We ran r²SCAN+U on Ba2NiSeO6 [R-3m] and found that its largest atomic moment is 1.73 μB, its magnetisation is 0.00 T and its lead of parallel spins over the best other order is -5 meV per magnetic atom.
We ran DFT-r2SCAN on Mg3FeInN4 [P-42m] and found that its density is 3.94 g/cm³, its energy above competing phases is 274 meV/atom and its cohesive energy is 3.79 eV/atom.
We ran r²SCAN+rVV10 on Ru2IrO7 [C2/c] and found that its density is 8.04 g/cm³, its energy above competing phases is 4 meV/atom, its cohesive energy is 5.14 eV/atom and its states at Fermi level is 0.20 per eV per atom.
When CrWO<sub>3</sub>(01-12) surface [R-3] is calculated with r²SCAN+U, the ionization energy is 4.46 eV.